{"compound": "AuGaTe2", "space_group": "I-42d", "method": "PET-OMat-S+D3(BJ) (machine-learned potential)", "minimum optical phonon frequency ω_min at the Γ point (imaginary modes negative) [cm^-1]": 17.72}